{"compound": "ZnO", "system": "Mg_Zn-V_Zn associate, charge -2, atom: Zn with 4 O at 1.88 to 2.05 Å, 3.2 Å from the defect", "method": "r2SCAN", "QTAIM atomic charge of Zn in the ground state [e]": 1.27, "change in Zn Bader charge relative to the perfect crystal [e]": 0.00}
{"compound": "GaN", "system": "Zn_Ga-Hᵢ associate, charge 0, atom: Zn with 1 H at 1.81 Å and 3 N at 1.94 Å, part of the defect", "method": "r2SCAN", "QTAIM atomic charge of Zn in the ground state [e]": 1.04}